First-principles data

bare Ru(0001) surface relative to amorphous SiO₂ with 4.1 OH nm⁻², initial uptake of (1-ethyl-1,4-cyclohexadiene)(ethylbenzene)ruthenium after the inhibitor aniline (100 Pa; a full layer wherever it stays), p_precursor = 10 Pa
functional: transition-state theory on rev-vdW-DF2//r²SCAN+rVV10 (no better than guessing on published processes)
remark: this method missed its lab check on sticking probabilities; first steps on ideal surfaces, not a film's selectivity; one patch of a glass that a learned potential made; the limits are for a further step that takes 1 s or no time; the reference surface relaxed to a lower form; the slab has a lower form; this approach missed its lab check on selectivity; uptake on Ru(0001) is rough; uptake on SiO2 is rough
lower limit of log10 of the uptake-rate ratio Ru(0001)/SiO₂ at 150 °C: -12.4
lower limit of log10 of the uptake-rate ratio Ru(0001)/SiO₂ at 250 °C: -9.8
lower limit of log10 of the uptake-rate ratio Ru(0001)/SiO₂ at 350 °C: -7.9
upper estimate of log10 of the uptake rate on Ru(0001) relative to SiO₂ at 150 °C: -6.3
upper estimate of log10 of the uptake rate on Ru(0001) relative to SiO₂ at 250 °C: -2.0
upper estimate of log10 of the uptake rate on Ru(0001) relative to SiO₂ at 350 °C: -0.7